First-principles data

B3LYP-D4/C-PCM with 12 explicit outer waters gives [Zn(C₆H₁₅NO₃)(H₂O)₂]²⁺ in aqueous solution (octahedral, singlet, ligand bound by 3 alcohol OH and 1 amine N, protonated at coordinated alcohol O ×3; ligand, in any protonation state: triethanolamine) an average bond distance between Zn and the amine N of the ligand of 2.145 Å, a mean bond length from Zn to the ligand's alcohol OH of 2.188 Å, a mean bond length ⟨Zn–Ow⟩ of 2.085 Å, a count of donated hydrogen bonds to outer-sphere water of 6 and a number of solute–outer water hydrogen bonds with the solute as acceptor of 4.